With harmonic transition-state theory on r2SCAN+rVV10//rev-vdW-DF2, we obtain for the reaction Ti(N(CH3)2)(NH2)(Cp)* → Ti(HN(CH3)2)Cp(NH)* on N/Ti-terminated TiN(100) (remark: the same calculation in rev-vdW-DF2 missed its lab check on barriers; further bonds break past the saddle) a log10 of the forward rate constant in s⁻¹ at 200 °C of -4.5, a log10 of the forward rate constant in s⁻¹ at 300 °C of -1.4, a log10 of the forward rate constant in s⁻¹ at 400 °C of 0.8 and a 300 °C reverse rate constant, log10(k/s⁻¹) of 9.0.

With harmonic transition-state theory on r2SCAN+rVV10//rev-vdW-DF2, we obtain for decomposition of adsorbed Al(CH3)3 to adsorbed Al(CH3)2 and adsorbed CH3 on the W(110) surface (remark: the same calculation in rev-vdW-DF2 missed its lab check on barriers; the saddle is mainly another motion than the bond's breaking) a log10 of the forward rate constant in s⁻¹ at 200 °C of 11.9, a log10 of the forward rate constant in s⁻¹ at 300 °C of 12.2, a log10 of the forward rate constant in s⁻¹ at 400 °C of 12.3, a 300 °C reverse rate constant per site at unit coverages, log10(k/s⁻¹) of 4.9 and a log10 of the reactive sticking probability at 300 °C of 0.0.

With harmonic transition-state theory on RPBE//rev-vdW-DF2, we obtain for the reaction cyclo[C(CH2CH3)(SiCl3)CHCHCHCH]* → (EtCp)* + SiCl3* on Ni/Si-terminated NiSi(010) (axes b < a < c) (remark: the barrier may be too low, as DFT didn't follow the whole path) a log10 of the forward rate constant in s⁻¹ at 200 °C of -5.6, a log10 of the forward rate constant in s⁻¹ at 300 °C of -2.0, a log10 of the forward rate constant in s⁻¹ at 400 °C of 0.5, a 300 °C reverse rate constant per site at unit coverages, log10(k/s⁻¹) of -7.8 and a log10 of the reactive sticking probability at 300 °C of -18.6.

Calculations on the reaction CH3C(CH2)N* → CH2C(CH2)N* + H* on Al-terminated θ-CuAl2(001) with harmonic transition-state theory on r2SCAN+rVV10//rev-vdW-DF2 (remark: the same calculation in rev-vdW-DF2 missed its lab check on barriers; the surface itself rearranges) yield a log10 of the forward rate constant in s⁻¹ at 200 °C of -0.4, a log10 of the forward rate constant in s⁻¹ at 300 °C of 1.8, a log10 of the forward rate constant in s⁻¹ at 400 °C of 3.4 and a 300 °C reverse rate constant per site at unit coverages, log10(k/s⁻¹) of 1.3.

With harmonic transition-state theory on RPBE//rev-vdW-DF2, we obtain for the reaction CH3C* + O* → CH2C* + OH* on Rh(211) a log10 of the forward rate constant in s⁻¹ at 200 °C, per site at unit coverages of 2.1, a log10 of the forward rate constant in s⁻¹ at 300 °C, per site at unit coverages of 3.9, a log10 of the forward rate constant in s⁻¹ at 400 °C, per site at unit coverages of 5.1 and a 300 °C reverse rate constant per site at unit coverages, log10(k/s⁻¹) of 5.0.

Calculations on SiClF3(ads) → SiF3(ads) + Cl(ads) on tetragonal MoSi2(110) (Mo/Si termination) with harmonic transition-state theory on RPBE//rev-vdW-DF2 (remark: the reactant is unbound in this method, so this means little) yield a log10 of the forward rate constant in s⁻¹ at 200 °C of 6.7, a log10 of the forward rate constant in s⁻¹ at 300 °C of 7.7 and a log10 of the forward rate constant in s⁻¹ at 400 °C of 8.4.

Calculations on N loss from adsorbed MoNBr3 to give MoBr3* and N* on β-Mo2N(001) with Mo/N termination with harmonic transition-state theory on optB88-vdW//rev-vdW-DF2 (remark: the same calculation in rev-vdW-DF2 missed its lab check on barriers; the barrier may be far too high, as the path may not begin at the reactant's lowest pose; a reactant or product has no intact minimum) yield a log10 of the forward rate constant in s⁻¹ at 200 °C of -2.7, a log10 of the forward rate constant in s⁻¹ at 300 °C of 0.1 and a log10 of the forward rate constant in s⁻¹ at 400 °C of 2.0.

Calculations on the reaction C2H5* + O* → C2H4* + OH* on Ru(0001) with harmonic transition-state theory on r2SCAN+rVV10//rev-vdW-DF2 (remark: the same calculation in rev-vdW-DF2 missed its lab check on barriers) yield a log10 of the forward rate constant in s⁻¹ at 200 °C, per site at unit coverages of 0.1, a log10 of the forward rate constant in s⁻¹ at 300 °C, per site at unit coverages of 2.3, a log10 of the forward rate constant in s⁻¹ at 400 °C, per site at unit coverages of 3.8 and a 300 °C reverse rate constant per site at unit coverages, log10(k/s⁻¹) of 4.3.